| Compound | Case | Theory | Remark | C_Q(¹¹⁵In) [MHz] | Asymmetry η_Q of the quadrupole coupling tensor |
|---|---|---|---|---|---|
| a-InGaZnO4 (cooling rate 270 K/ps) | In atom (with a share of the trapped electrons; neighbours O at 2.17, 2.24, 2.25 and 2.55 Å; nearest metal In at 2.86 Å; 0.99 Å from the defect) at an O vacancy (charge 0; the missing O was bonded to 2 In and 1 Ga; nearest metals In at 1.0 Å, In at 2.2 Å, Ga at 2.9 Å, Ga at 3.4 Å and Zn at 3.7 Å) | DFT-r2SCAN | such values missed their lab check, which had only other elements; a learned potential made the glass; the structure isn't a minimum in HSE06 | -226 | 0.40 |